The recoil ejection of P from the surface of bare GaP(110) (kick along the outward normal to the P atom, which has 3 P-Ga bonds to the surface and lies 0.01 Å below the highest atom, 1.25 nm² cell at 0 K, one trajectory after a recoil of 8.15 eV) was studied in r2SCAN molecular dynamics, where its normal kinetic energy of the P atom at 7.69 fs equals 7.27 eV, its normal kinetic energy of the P atom at 16.18 fs equals 5.36 eV, its normal kinetic energy of the P atom at 24.52 fs equals 3.68 eV, its normal kinetic energy of the P atom at 36.72 fs equals 2.27 eV, its normal kinetic energy of the P atom at 51.26 fs equals 1.51 eV and its normal kinetic energy of the P atom at 70.74 fs equals 1.07 eV.